Simulation summary

crystal  space group  system  theory  remark  result
FeSi-type BeAu  -  -  PBEsol+SOC  -  density of states within about 0.2 eV of the Fermi level 0.225 states/eV per atom
rhombohedral Al₂PAs  R3m  -  PBE+D3(BJ)  -  hole mass (harmonic mean over directions) 0.283 m_e; shear modulus (Hill average) 43.27 GPa; Young's modulus (Hill average) 109.6 GPa; elastic constant C11 144.8 GPa; elastic constant C12 49.73 GPa
NbMoN2  P-3m1  -  MACE-MPA-0 (machine-learned potential)  -  volume 10.5 Å³ per atom
orthorhombic WTaN₂  Pmm2  +0.5% (010) biaxial strain  PBEsol  -  lowest optical phonon at the zone centre (negative if imaginary) 137.2 cm⁻¹
monoclinic AlAgSeTe  Cc  -2.4% (001) biaxial strain  PET-OMAD-S (machine-learned potential)  -  energy relative to the unstrained cell 4.753 meV/atom; mean in-plane stress, positive in tension -1.208 GPa
tetragonal CdGd₂O₂Se₂  P4₂/nmc  -  PBE+U  -  largest spin moment on one atom 6.850 μB
tetragonal Au₅HCl₄  I4/mmm  -  PBE+D3(BJ)  -  volume 23.8 Å³ per atom
tetradymite-type Sb2SeTe2  R-3m  +0.8% biaxial strain in the (0001) plane  PBE+D3(BJ)  -  strain normal to the (0001) plane -0.896 %
hexagonal TiCa₃CP₂  P6̄m2  at the lattice parameters of Ca₃TiCAs₂  PBE  -  mean distance to the nearest neighbour 2.636 Å; mean distance from the P site to its 6 nearest neighbours 2.855 Å
Hg2AsCl  P3m1  -  PBE  -  density 6.547 g/cm³; lattice constant a 4.544 Å; lattice constant c 7.257 Å; mean distance from the Hg site to its first shell of neighbours 2.745 Å
cubic TaK₂SbO₆  Fm3̄m  -  PBE  -  volume 13.2 Å³ per atom
tetragonal ZnCd₆S₇  I4̄m2  -  PBE  -  calculated smallest direct gap 1.507 eV
cubic SnAg₂Zn  Fm3̄m  -  PBEsol  -  calculated band gap 0.00 eV
PbVGe2  P4/mmm  -  optB86b-vdW  -  density of states within about 0.2 eV of the Fermi level 0.547 states/eV per atom; mean Fermi velocity 4.300 10⁵ m/s; spin polarisation near the Fermi level 3.50 %; largest spin moment on one atom 1.549 μB
fluorite-type Sn₂Pt  Fm3̄m  -  revPBE+SOC  -  density of states within about 0.2 eV of the Fermi level 0.360 states/eV per atom; mean Fermi velocity 8.375 10⁵ m/s
rhombohedral NiLiOS  R3m  at a pressure of 8 GPa  PBEsol  -  volume 10.1 Å³ per atom
tetragonal Ca₂Cs₃Cl₇  I4/mmm  -  LDA  doubtful  hole mass (harmonic mean over directions) 2.268 m_e
cubic V₆Sr₄O₁₃  I4̄3m  -  r²SCAN  -  magnetic moment 0.52 μB per atom
tetragonal Ge₅HfN₈  I4̄  -  PBEsol  without LO-TO splitting  highest zone-center phonon 865 cm⁻¹
rhombohedral NbSSe  R3m  +1.6% (0001) biaxial strain  PBE+D3(BJ)  -  strain normal to the (0001) plane -0.510 %
wurtzite CdSe  -  +3% strain along [112̄0], no Poisson relaxation  MACE-MPA-0+D3(BJ) (machine-learned potential)  -  energy relative to the unstrained cell 4.721 meV/atom; uniaxial stress, positive in tension 1.715 GPa
NbZrSe₂Te₂  -  2D form  LDA  -  mean distance to the nearest neighbour 2.660 Å; height between the outermost atoms 3.481 Å; lattice constant a 3.624 Å; lattice constant b 6.290 Å; mean distance from the Nb site to its 6 nearest neighbours 2.690 Å
rhombohedral Sn₅Si₉  R3m  at the lattice parameters of Ge₅Si₉  PBE  -  density of states within about 0.4 eV of the Fermi level 0.168 states/eV per atom
orthorhombic VTa₃O₁₀  Amm2  +0.8% (001) biaxial strain  PBEsol  -  volume 16.5 Å³ per atom
tetragonal Co₇Fe  P4/mmm  -  PBE  -  magnetic moment 1.73 μB per atom
tetragonal LiInO  P4/mmm  -  MACE-MPA-0 (machine-learned potential)  -  volume 13.6 Å³ per atom
tetragonal MoTiC  I4̄m2  -0.5% (001) biaxial strain  PET-OMat-S (machine-learned potential)  -  volume 12.9 Å³ per atom
Cu3Ti-type SnCu₃  -  +1.2% (001) biaxial strain  PBEsol  -  longest distance from Sn to its first shell of neighbours 2.760 Å; strain normal to the (001) plane -1.576 %
rhombohedral MoWS₄  R3m  [11̄00] axis strained uniaxially by -1.5%  GFN1-xTB (tight binding)  doubtful: it relaxed to a cell whose proportions differ from the given one's by over 8%  volume 17.0 Å³ per atom
trigonal Mo₂W  P3̄m1  -  PBEsol  -  lowest optical phonon at the zone centre (negative if imaginary) 178.2 cm⁻¹
monoclinic NbW₂CN₂  Cm  ordered Cm structure with 67% unlike-atom pairs  PET-OMat-S (machine-learned potential)  -  volume 11.3 Å³ per atom
hexagonal MoPI  P6̄m2  -  rev-vdW-DF2  -  lattice constant a 3.402 Å; lattice constant c 12.38 Å; density 6.795 g/cm³; mean distance to the nearest neighbour 2.621 Å; shortest distance from I to its first shell of neighbours 2.804 Å; longest distance from I to its first shell of neighbours 2.804 Å